First-principles data

Q: What does r²SCAN on r²SCAN+rVV10 geometries give for a free-standing HfO2 slab (parent phase: polar orthorhombic Pca21, orientation: (111), cation layers: 2) (bare slab, polar direction along c) (remark: not checked against measurements)?
A: The energy of the uncleaved crystal above the bulk monoclinic phase (space group P21/c) is 61.7 meV per cation and the difference in vacuum energy level, positively poled face minus negatively poled face is -0.83 eV.

Task: estimate the DD-r²SCAN result for the oxygen–oxygen complex (O_i–O_i) in ZnGaInO4 (space group P2/m) (ordered cation arrangement, most stable geometry at each charge q) (remark: the pair may not be bound; not checked against measurements).
Answer: trap level E_t − E_v (0/−2) 2.98 eV, pressure coefficient of ε(0/-2) − E_V -11 meV/GPa and pressure derivative of the (0/-2) level depth below the conduction-band minimum 34 meV/GPa